First-principles data

crystal  symmetry  system  functional  remark  lowest optical-branch frequency at the BZ center (negative for an imaginary mode) [cm-1]
cubic Cr₃Si  Fm-3m, #225  uniaxial strain ∥ [001]: -0.8%  DFT (PBEsol)  -  185.6
tetragonal TaRhCoZn  I-4m2, #119  at 5 GPa  DFT (PBEsol)  -  148.6
rhombohedral CdHg₃STe₃  R3m, #160  -  PBEsol+U+SOC  -  16.92
tetragonal MoRh₂Al₃  P4/mmm, #123  -  hybrid DFT (HSE06)  -  115.9
Heusler-type Mn₃Si  -  uniaxial strain ∥ [001]: -2.4%  DFT (r2SCAN)  doubtful  278.0
Ta2GeC  R3m  -  DFT (r2SCAN)  -  149.7
rhombohedral Cs₂TaNbO₆  R3m, #160  -  PET-OMAD-S (machine-learned potential)  -  119.5
hexagonal TiN  P-62m, #189  -  GFN1-xTB (tight binding)  -  157.4